DFT results

β-Si$_3$N$_4$, Rh interstitial defect, in its lowest form at each charge / HSE06 hybrid DFT (remark: the supercell may bias an open shell's anisotropy; not checked against measurements) / formation energy change ΔE$_{form}$ of the defect in charge state 0 for a -1.5% hydrostatic change in cell volume 73 meV / formation energy change ΔE$_{form}$ of the defect in charge state 0 for a +1.5% hydrostatic change in cell volume -71 meV / strain-induced shift in formation energy under -2% in-plane biaxial strain on (001), charge state q = 0 113 meV / strain-induced shift in formation energy under +2% in-plane biaxial strain on (001), charge state q = 0 -86 meV / E$_{form}$(ε = +1%) − E$_{form}$(ε = 0), uniaxial σ ∥ [100], q = 0, lowest-energy orientation -49 meV
ZnO, C on the O site, in its lowest form at each charge / HSE06 hybrid DFT (remark: not checked against measurements) / formation energy change ΔE$_{form}$ of the defect in charge state 0 for a -1.5% hydrostatic change in cell volume 43 meV / formation energy change ΔE$_{form}$ of the defect in charge state 0 for a +1.5% hydrostatic change in cell volume -44 meV / strain-induced shift in formation energy under +2% in-plane biaxial strain on (001), charge state q = 0 -96 meV / E$_{form}$(ε = -1%) − E$_{form}$(ε = 0), uniaxial σ ∥ [100], q = 0, lowest-energy orientation -18 meV / E$_{form}$(ε = +1%) − E$_{form}$(ε = 0), uniaxial σ ∥ [100], q = 0, lowest-energy orientation -29 meV
3C-SiC (F-43m), B on C's site next to O on C's site, in its lowest form at each charge / HSE06 hybrid DFT (remark: not checked against measurements) / ΔE$_f$ (q = +1, E$_F$ = E$_{VBM}$) at a hydrostatic volume change ΔV/V$_0$ = -1.5% 79 meV / ΔE$_f$ (q = +1, E$_F$ = E$_{VBM}$) at a hydrostatic volume change ΔV/V$_0$ = +1.5% -82 meV / strain-induced change in formation energy of the defect in charge state +1 with the Fermi level at the valence band maximum, most favourable orientation, (001) biaxial strain of -2% 161 meV / strain-induced change in formation energy of the defect in charge state +1 with the Fermi level at the valence band maximum, most favourable orientation, (001) biaxial strain of +2% -42 meV / change in defect formation energy at -1% strain under uniaxial stress along [110] for charge state +1, most favorable orientation, Fermi level at the VBM 85 meV / change in defect formation energy at +1% strain under uniaxial stress along [110] for charge state +1, most favorable orientation, Fermi level at the VBM -30 meV
θ-TaN (#187), Al on the Ta site / DFT (PBEsol) (remark: not checked against measurements) / ΔE^f (hydrostatic, ΔV/V$_0$ = -1.5%) -69 meV / ΔE^f (hydrostatic, ΔV/V$_0$ = +1.5%) 56 meV / ΔE$_f$ at -2% biaxial strain in the (001) plane -190 meV / ΔE$_f$ at +2% biaxial strain in the (001) plane 104 meV / change in defect formation energy at -1% strain under uniaxial stress along [100] -22 meV / change in defect formation energy at +1% strain under uniaxial stress along [100] 30 meV
alpha-Al$_2$O$_3$, C on the Al site, in its lowest form at each charge / HSE06 hybrid DFT (remark: not checked against measurements) / ΔE$_f$ (q = +1, E$_F$ = E$_{VBM}$) at a hydrostatic volume change ΔV/V$_0$ = -1.5% 52 meV / ΔE$_f$ (q = +1, E$_F$ = E$_{VBM}$) at a hydrostatic volume change ΔV/V$_0$ = +1.5% -62 meV / formation energy at -2% (001) biaxial strain relative to the unstrained crystal, charge state +1, Fermi level at the valence band maximum -81 meV / formation energy at +2% (001) biaxial strain relative to the unstrained crystal, charge state +1, Fermi level at the valence band maximum 214 meV / ΔE$_f$ (q = +1, E$_F$ = E$_{VBM}$) at -1% strain under uniaxial stress along [100] -10 meV / ΔE$_f$ (q = +1, E$_F$ = E$_{VBM}$) at +1% strain under uniaxial stress along [100] 41 meV
beta-Ga$_2$O$_3$ (#12), N on the O site paired with Cl on the O site, in its lowest form at each charge / HSE06 hybrid DFT (remark: not checked against measurements) / formation energy change ΔE$_{form}$ of the defect in charge state 0 for a -1.5% hydrostatic change in cell volume 214 meV / formation energy change ΔE$_{form}$ of the defect in charge state 0 for a +1.5% hydrostatic change in cell volume -207 meV / strain-induced shift in formation energy under -2% in-plane biaxial strain on (001), charge state q = 0 345 meV / strain-induced shift in formation energy under +2% in-plane biaxial strain on (001), charge state q = 0 -294 meV / formation energy change ΔE$_{form}$ of the defect in charge state 0 (uniaxial stress ∥ [100], -1% strain) 40 meV / formation energy change ΔE$_{form}$ of the defect in charge state 0 (uniaxial stress ∥ [100], +1% strain) -40 meV
monoclinic ZrO2 (P21/c), Cl on O's site next to N on O's site, in its lowest form at each charge / HSE06 hybrid DFT (remark: not checked against measurements) / formation energy change ΔE$_{form}$ of the defect in charge state 0 for a -1.5% hydrostatic change in cell volume 102 meV / formation energy change ΔE$_{form}$ of the defect in charge state 0 for a +1.5% hydrostatic change in cell volume -130 meV / strain-induced shift in formation energy under -2% in-plane biaxial strain on (001), charge state q = 0 596 meV / strain-induced shift in formation energy under +2% in-plane biaxial strain on (001), charge state q = 0 -495 meV / formation energy change ΔE$_{form}$ of the defect in charge state 0 (uniaxial stress ∥ [100], -1% strain) 24 meV / formation energy change ΔE$_{form}$ of the defect in charge state 0 (uniaxial stress ∥ [100], +1% strain) -31 meV
Ta (Im-3m), vanadium (V, which isn't a vacancy) on Ta's site / DFT (PBEsol) (remark: this method missed its lab check) / ΔE^f (hydrostatic, ΔV/V$_0$ = -1.5%) -83 meV / ΔE^f (hydrostatic, ΔV/V$_0$ = +1.5%) 79 meV / ΔE$_f$ at -2% biaxial strain in the (110) plane -125 meV / ΔE$_f$ at +2% biaxial strain in the (110) plane 84 meV / change in defect formation energy at -1% strain under uniaxial stress along [100] -16 meV / change in defect formation energy at +1% strain under uniaxial stress along [100] 13 meV